DFT results

At the PBEsol level, a 2D slab of ordered Hf0.75Zr0.25SeTe0.75S0.25 shows an average distance from each atom to its closest neighbor of 2.663 angstrom, a thickness between the outermost atoms of 3.421 angstrom, a length of lattice vector a of 7.509 angstrom, a mean interatomic distance between hafnium and its 6 nearest neighbouring atoms of 2.705 angstrom and a mean interatomic distance between zirconium and its 6 nearest neighbouring atoms of 2.773 angstrom.
According to LDA, the (010) facet of YTaO4 (yttrium orthotantalate) (space group P2/c, #13) (d_slab = 5.4 Å) has an average distance from each atom to its closest neighbor of 1.921 angstrom, a z_max − z_min of the slab's atomic positions of 4.463 angstrom and a minimum distance between any two atoms of 1.817 angstrom.
According to PBE, the (11-20) surface of TiMoC (space group P3m1) (6.0 Å film) has an average distance from each atom to its closest neighbor of 2.050 angstrom, a z_max − z_min of the slab's atomic positions of 4.533 angstrom and a minimum distance between any two atoms of 1.977 angstrom.
At the rev-vdW-DF2 level, a 2D slab of MnSnCl6 (space group R3, #146) (1 layer thick) shows an average distance from each atom to its closest neighbor of 2.479 angstrom, a thickness between the outermost atoms of 2.845 angstrom and a length of lattice vector a of 6.335 angstrom.
According to PBEsol, the (11-20) facet of AgAl3 (space group P-6m2, #187) (d_slab = 10.1 Å) has an average distance from each atom to its closest neighbor of 2.728 angstrom, a z_max − z_min of the slab's atomic positions of 8.501 angstrom and a minimum distance between any two atoms of 2.692 angstrom.
According to PBE, the (010) facet of W2Mo (space group Cmmm, #65) (d_slab = 4.8 Å) has an average distance from each atom to its closest neighbor of 2.676 angstrom, a z_max − z_min of the slab's atomic positions of 3.031 angstrom and a minimum distance between any two atoms of 2.660 angstrom.
At the LDA level, the (110) surface of B2 AlRu (space group Pm-3m) (10.5 Å film) shows an average distance from each atom to its closest neighbor of 2.547 angstrom, a z_max − z_min of the slab's atomic positions of 8.351 angstrom and a minimum distance between any two atoms of 2.538 angstrom.
According to r2SCAN, the (11-20) facet of NaCrSe2 (space group R-3m, #166) (d_slab = 5.5 Å) has an average distance from each atom to its closest neighbor of 2.586 angstrom, a z_max − z_min of the slab's atomic positions of 4.253 angstrom and a minimum distance between any two atoms of 2.439 angstrom.
According to PBEsol, the (001) facet of gamma-tin(II) fluoride (d_slab = 12.4 Å) has an average distance from each atom to its closest neighbor of 2.089 angstrom, a z_max − z_min of the slab's atomic positions of 11.69 angstrom and a minimum distance between any two atoms of 2.084 angstrom.
According to PBEsol, a (100) film of WGeSi (about 8 Å thick, with C for the outermost Ge) has an average distance from each atom to its closest neighbor of 2.380 angstrom, a thickness between the outermost atoms of 6.572 angstrom and a distance from a substituted site to the nearest host atom in the film of 2.047 angstrom.
According to PBEsol, the (001) facet of Ruddlesden-Popper dibarium stannate (d_slab = 19.9 Å) has an average distance from each atom to its closest neighbor of 2.250 angstrom, a z_max − z_min of the slab's atomic positions of 17.39 angstrom and a minimum distance between any two atoms of 2.047 angstrom.
According to r2SCAN, the (001) facet of rock-salt thorium nitride (d_slab = 7.7 Å) has an average distance from each atom to its closest neighbor of 2.519 angstrom, a z_max − z_min of the slab's atomic positions of 5.128 angstrom and a minimum distance between any two atoms of 2.475 angstrom.
At the PBEsol level, the (10-10) surface of delafossite CuRhO2 (space group R-3m) (3.5 Å film) shows an average distance from each atom to its closest neighbor of 1.823 angstrom, a z_max − z_min of the slab's atomic positions of 2.956 angstrom and a minimum distance between any two atoms of 1.781 angstrom.
According to PBEsol, the (110) facet of Rh (metallic rhodium) (space group Fm-3m, #225) (d_slab = 8.0 Å) has an average distance from each atom to its closest neighbor of 2.564 angstrom, a z_max − z_min of the slab's atomic positions of 6.428 angstrom and a minimum distance between any two atoms of 2.541 angstrom.
At the PBEsol level, the (10-10) facet of hexagonal Laves phase TaCr2 (d_slab = 12.6 Å) (remark: doubtful) shows an average distance from each atom to its closest neighbor of 2.484 angstrom, a z_max − z_min of the slab's atomic positions of 11.13 angstrom and a minimum distance between any two atoms of 2.223 angstrom.
At the PBEsol level, the (110) facet of B2 MgAu (d_slab = 11.5 Å) shows an average distance from each atom to its closest neighbor of 2.794 angstrom, a z_max − z_min of the slab's atomic positions of 9.326 angstrom and a minimum distance between any two atoms of 2.752 angstrom.
At the LDA level, the (010) facet of Pt3S2Se4 (space group Cm, #8) (d_slab = 5.6 Å) shows an average distance from each atom to its closest neighbor of 2.366 angstrom, a z_max − z_min of the slab's atomic positions of 3.488 angstrom and a minimum distance between any two atoms of 2.266 angstrom.
According to PBE, a (001) film of InTe (about 9 Å thick, with Ga for the outermost In) has an average distance from each atom to its closest neighbor of 2.914 angstrom, a thickness between the outermost atoms of 5.941 angstrom and a distance from a substituted site to the nearest host atom in the film of 2.858 angstrom.
According to r2SCAN, the (110) facet of SnS2 (tin(IV) sulfide) (space group I-42d, #122) (d_slab = 11.7 Å) has an average distance from each atom to its closest neighbor of 2.361 angstrom, a z_max − z_min of the slab's atomic positions of 11.98 angstrom and a minimum distance between any two atoms of 2.208 angstrom.
At the PBEsol level, the (110) surface of Se (space group Pbam) (18.1 Å film) (remark: doubtful: differences from other cells or methods may come from unequal k-meshes, smearings or other settings) shows an average distance from each atom to its closest neighbor of 2.413 angstrom, a z_max − z_min of the slab's atomic positions of 17.16 angstrom and a minimum distance between any two atoms of 2.381 angstrom.
According to PBE+D3(BJ), a 2D slab of TaMoSe4 (space group C2/m, #12) (thickness of 2 layers) has an average distance from each atom to its closest neighbor of 2.556 angstrom, a thickness between the outermost atoms of 9.680 angstrom and an average spacing between neighboring layers of 6.317 angstrom.
At the PBE level, the (11-20) facet of GaBP2 (space group P3m1, #156) (d_slab = 3.5 Å) shows an average distance from each atom to its closest neighbor of 1.983 angstrom, a z_max − z_min of the slab's atomic positions of 2.450 angstrom and a minimum distance between any two atoms of 1.870 angstrom.
At the PBEsol level, the (001) facet of CaMgO4 (space group P21/c, #14) (d_slab = 7.8 Å) shows an average distance from each atom to its closest neighbor of 1.724 angstrom, a z_max − z_min of the slab's atomic positions of 6.201 angstrom and a minimum distance between any two atoms of 1.489 angstrom.
According to PBEsol, the (110) facet of MoNiSi (space group F-43m, #216) (d_slab = 7.8 Å) has an average distance from each atom to its closest neighbor of 2.358 angstrom, a z_max − z_min of the slab's atomic positions of 5.924 angstrom and a minimum distance between any two atoms of 2.309 angstrom.
At the r2SCAN level, the (001) facet of Ta2TiC3 (space group Immm, #71) (d_slab = 14.0 Å) shows an average distance from each atom to its closest neighbor of 2.165 angstrom, a z_max − z_min of the slab's atomic positions of 12.49 angstrom and a minimum distance between any two atoms of 2.081 angstrom.
According to rev-vdW-DF2, a sheet of BP (space group P63/mmc) (3 layers) has an average distance from each atom to its closest neighbor of 1.855 angstrom, a thickness between the outermost atoms of 7.198 angstrom and an average spacing between neighboring layers of 3.598 angstrom.
At the PBEsol level, the (100) facet of CaBe2Ge2-type LaNi2As2 (d_slab = 8.4 Å) shows an average distance from each atom to its closest neighbor of 2.454 angstrom, a z_max − z_min of the slab's atomic positions of 6.856 angstrom and a minimum distance between any two atoms of 2.314 angstrom.
According to PBE, the (010) facet of TiMo2 (space group Fmmm, #69) (d_slab = 6.9 Å) has an average distance from each atom to its closest neighbor of 2.687 angstrom, a z_max − z_min of the slab's atomic positions of 4.588 angstrom and a minimum distance between any two atoms of 2.646 angstrom.
At the PBE+D3(BJ) level, a 2D slab of ordered GaSe0.875S0.125 (space group Cm, #8) (1 layer thick) shows an average distance from each atom to its closest neighbor of 2.446 angstrom, a thickness between the outermost atoms of 4.859 angstrom and a length of lattice vector a of 7.513 angstrom.
According to PBE, the (11-20) facet of YAuGe (space group P63mc, #186) (d_slab = 8.9 Å) has an average distance from each atom to its closest neighbor of 2.689 angstrom, a z_max − z_min of the slab's atomic positions of 7.098 angstrom and a minimum distance between any two atoms of 2.606 angstrom.
According to PBE, the (010) facet of NiAuSn8 (space group C222, #21) (d_slab = 5.8 Å) has an average distance from each atom to its closest neighbor of 2.721 angstrom, a z_max − z_min of the slab's atomic positions of 2.730 angstrom and a minimum distance between any two atoms of 2.699 angstrom.
At the PBE level, the (110) surface of orthorhombic tridymite (SiO2) (space group C2221) (13.2 Å film) shows an average distance from each atom to its closest neighbor of 1.593 angstrom, a z_max − z_min of the slab's atomic positions of 12.11 angstrom and a minimum distance between any two atoms of 1.539 angstrom.